First-principles data

* adsorbate-free W(110), surface W atom (bonded to 10 W, and to Cl and Hf of the adsorbate; 0.1 Å above the adsorbate-free surface's top heavy atom; one of 3 alike) beside the adsorbed product of the step HfCl4 → HfCl3* + Cl*, adsorbate coverage of 0.88 per nm²: r²SCAN on r²SCAN+rVV10 geometries (remark: the product may have lower forms) W Bader charge (ground state) 0.10 e, final-state Bader charge of W, including the core-hole charge -0.49 e, highest minus lowest initial-state W 4f7/2 core-level shift (CLS) among like atoms 0.06 eV